Simulation summary

SnRh6Sb (Fm-3m) was studied in HSE, where its density of states within about 0.4 eV of the Fermi level equals 0.523 states/eV per atom.
Mo3Nb (Immm) was studied in r²SCAN, where its density of states within about 0.4 eV of the Fermi level equals 0.495 states/eV per atom.
Neutral Sr_Zn in ZnIrSrO5 (C2/c) (cell size N_atoms = 32) was studied in GGA-PBEsol (remark: doubtful: the cells may be in different spin or electronic states, so their differences needn't come from the stated change), where its density of states within about 0.4 eV of the Fermi level equals 0.529 states/eV per atom, its net spin moment of the cell equals 0.089 μB and its largest spin moment on one atom equals 0.755 μB.
Within HISS, ScY3La3Se8 (R-3m) is found to have a density of states within about 0.4 eV of the Fermi level of 0.389 states/eV per atom.
Within GGA-PBEsol, Si substituting for Bi in Sr2In2Bi2As (C2/m) (1 in 8) is found to have a density of states within about 0.4 eV of the Fermi level of 0.326 states/eV per atom.
Ni_Ru (13-fold site) in Ru3NbSi2 (P4/mmm) (1 out of 12) was studied in r²SCAN, where its density of states within about 0.4 eV of the Fermi level equals 0.449 states/eV per atom.
Within r2SCAN+SOC, neutral V_Ga in GaZnIr2 (Fm-3m) (cell size N_atoms = 32) (remark: doubtful) is found to have a density of states within about 0.4 eV of the Fermi level of 0.450 states/eV per atom.
Neutral V_Hf (next to 2 S and 4 Se) in ordered HfS0.25SeTe0.75 (P1) (cell size N_atoms = 24) was studied in optB88-vdW (remark: doubtful: the cell, or its vacuum, may be too small for this result), where its density of states within about 0.4 eV of the Fermi level equals 0.369 states/eV per atom.